Within DFT-r2SCAN, an In atom (neighbours O at 2.05, 2.13, 2.16, 2.19 and 2.22 Å; nearest metal Zn at 3.05 Å; 3.3 Å from the defect) at interstitial H (charge 0; as H on metal; nearest metals Zn at 1.7 Å, In at 2.2 Å, Zn at 2.3 Å, Zn at 2.7 Å and In at 3.2 Å) in amorphous oxide of In and Zn in the atomic ratio 1:2 (remark: a learned potential made the glass; the structure isn't a minimum in HSE06; this method's Ga and In couplings were 30 to 70% too small in two measured radicals; the isotropic part lacks core polarization; this form is never the stable one in HSE06) is found to have an isotropic ¹¹⁵In hyperfine coupling of -30.8 MHz, a principal ¹¹⁵In hyperfine value (smallest in size) of -29.6 MHz, a principal ¹¹⁵In hyperfine value (middle in size) of -30.9 MHz and a principal ¹¹⁵In hyperfine value (largest in size) of -32.1 MHz.
Within ωB97M-V/SMD//B3LYP-D4, the aqueous cleavage of the Si-F bond of Si(SiH3)3-F (a cluster model of silicon after a halogen's etch) by OH⁻ (1 further explicit water, etchant at 1 mol/L, associative path) (remark: this method missed its lab check; rough, as its top isn't a saddle; with so few waters the separated reactants lie too high, so the etchant seems too reactive) is found to have a gas-phase electronic part of the Gibbs energy barrier at 25 °C of -82.5 kJ/mol, a continuum solvation part of the Gibbs energy barrier at 25 °C of 61.5 kJ/mol, a zero-point part of the Gibbs energy barrier at 25 °C of 6.5 kJ/mol, a thermal enthalpy part of the Gibbs energy barrier at 25 °C of 0.4 kJ/mol and an entropic (-TΔS) part of the Gibbs energy barrier at 25 °C of 42.5 kJ/mol.
tantalum impurity at the Σ5 (310)[001] symmetric tilt boundary in fcc copper (1.24 solute atoms per nm²) was studied in DFT-PBEsol (remark: the same calculation in r2SCAN missed its lab check), where its segregation energy from its most stable site in bulk Cu (negative if bound) (most stable site) equals -1.10 eV.
Within HSE06 on r²SCAN geometries, an O vacancy (charge +1; the missing O was bonded to 4 In; nearest metals In at 1.9 Å, In at 2.3 Å, In at 2.5 Å, In at 2.7 Å and In at 3.6 Å) in amorphous InGaZnO_x (In/Ga/Zn molar ratio 2/1/1) (remark: not checked against measurements; a learned potential made the glass; this form is never the stable one in HSE06) is found to have a standard deviation of the whole ESR pattern from In, Ga and H hyperfine splittings of 257.8 mT, a standard deviation of the whole ESR pattern from In, Ga and H hyperfine splittings (without the nucleus that adds most) of 41.0 mT and a participation ratio of the spin (as a share of a cell of about 170 atoms) of 0.047.
perovskite-type BaSnO3 ((001) film at +3% biaxial strain, space group Fmmm, pseudocubic axes a ≤ b) was studied in DFT (LDA) (remark: the same calculation in PBEsol on the r2SCAN+rVV10 structure missed its lab check; its symmetry isn't settled; the gap is narrow, which makes responses unsure), where its optical permittivity along a equals 5.12, its optical permittivity along b equals 5.13 and its optical permittivity along c equals 5.01.
Within r²SCAN + a Boltzmann size-effect model, W2CoB2 in Immm, no. 71 ((001) top surface, current in that plane and perpendicular to [100], single crystal with fully diffuse surfaces) (remark: not checked against measurements; its bulk resistivity comes from a calculation that missed its lab check) is found to have a thin-film resistivity at 295 K (5 nm thick) of 18.8 μΩ cm, a thin-film resistivity at 295 K (10 nm thick) of 16.2 μΩ cm and a thin-film resistivity at 295 K (20 nm thick) of 14.8 μΩ cm.
The ligand transfer F* + SiCl4 → Cl* + SiFCl3, which hands Cl to a top La atom (originally bonded to 9 F) on (0001)-oriented LaF3 surface (1.33 nm² cell) was studied in r²SCAN+rVV10 (remark: not checked against measurements; other bonds change too), where its adsorption energy before reaction (negative if bound) equals -0.63 eV, its reaction energy (from the separated reactants to the separated products) equals -0.70 eV, its reaction energy (from the separated reactants to the adsorbed products, before desorption) equals -1.35 eV and its desorption energy of the gaseous product equals 0.65 eV.
the reaction of CH3C(O)OOH with SiH(OH)(GeH3)2 in water to give CH3COOH and Si(OH)2(GeH3)2 (undissociated molecules at 1 mol/L in pure water, no explicit solvent) was studied in DLPNO-CCSD(T)/CBS//B3LYP-D4 plus ωB97M-V/SMD solvation (remark: checked against only a few measurements), where its Gibbs energy of reaction at 25 °C equals -444.6 kJ/mol.
Within transition-state theory on r²SCAN+rVV10, MoCl5 adsorbed on a full inhibitor layer of acetic acid (bound by AcOH + NH2* → C2H3O2* + NH3; 4.3 per nm²) on amorphous Si3N4 with 4.3 NH2 and 4.3 NH per nm² (1.16 nm² cell) (remark: not checked against measurements; one patch of a glass that a learned potential made; the slab has a lower form; with estimated vibrations) is found to have a Arrhenius activation energy of molecular desorption (400 °C) of 0.81 eV, a log10 of the prefactor of molecular desorption in s⁻¹ (400 °C) of 19.1, a log10 of the rate constant of molecular desorption in s⁻¹ (250 °C) of 11.2 and a log10 of the rate constant of molecular desorption in s⁻¹ (400 °C) of 13.0.
Within DFT-r2SCAN, vacancy-assisted Al migration in NbN in P-6m2, no. 187 (on N's site, paired with a vacancy of N) (remark: not checked against measurements) is found to have a solute-vacancy binding energy (positive if they attract) of 0.53 eV.
Within DFT-HSE06, S on Se's site in free-standing monolayer 1T-PtSe2 (remark: a hybrid suits the metal reservoir poorly; not checked against measurements) is found to have a formation energy when neutral (from α-S and solid Se) of 0.09 eV.
an N dangling bond (backed by two Si) with O in place of the N near the interface of nitrided SiO2 on Si0.75Ge0.25(110) strained to Si (0.2 Å into the Si0.75Ge0.25 from interface 2) was studied in DFT-HSE06 (remark: one site in one model; the defect moves or rebonds away from this site; not checked against measurements), where its passivation reaction energy (negative if exothermic) exchanging atoms with O2 molecules and N2 molecules (Fermi level at mid-gap of Si0.75Ge0.25) equals -3.64 eV.
dissociative ionization of gaseous NbBr5 into NbBr4 + Br⁺ + 2 e⁻ by electron impact was studied in r²SCAN-D4//ωB97X-D3(BJ) (remark: not checked against measurements), where its thermochemical threshold energy at 0 K equals 14.20 eV.
Within PBE0-D3(BJ)/SMD//B3LYP-D4, the aqueous cleavage of the Si-Si bond of SiH2(OH)-SiH2BH3⁻ (a cluster model of boron-doped silicon) by water (3 further explicit waters, in pure water, direct path with no adduct) (remark: this method missed its lab check) is found to have a Gibbs energy barrier at 25 °C (largest rise from the reactants or any minimum reached first) of 166.1 kJ/mol and a log10 of the Eyring rate per bond in s⁻¹ (25 °C, in pure water) of -16.3.
The removal of one surface atom as WF4(g) on initially unpassivated tungsten (110) surface with fluorine adsorbed to an areal density of 28.3 atoms/nm² (0.85 nm² cell) was studied in RPBE//r²SCAN+rVV10 (remark: not checked against measurements; a rebuilt layer, which a real surface needn't reach; an upper bound), where its removal energy (at the easiest site found, with any ligands taken from the surface) equals 1.16 eV.
a shorted capacitor of polar (Pca21) ZrO2 (001) between Si-ended CoSi2(001) electrodes (8 cation planes thick, fluorite-type CoSi2 strained to fit the film, abrupt single-domain model, polarization counted from cubic fluorite) was studied in r²SCAN+rVV10 (remark: not checked against measurements), where its out-of-plane zero-field polarization of the structure in the film's middle (counted from cubic fluorite) equals 55.3 μC/cm², its electric displacement field in the film's middle equals 55.2 μC/cm², its out-of-plane strain in the film's middle (relative to the bulk at the same in-plane lattice) equals -0.1 % and its mean out-of-plane polar cation-anion offset in the bulk equals 0.29 Å.